Computed values

We ran PBEsol on TiWO4 (Cmmm) and found that its longest distance from W to its first shell of neighbours is 2.019 Å.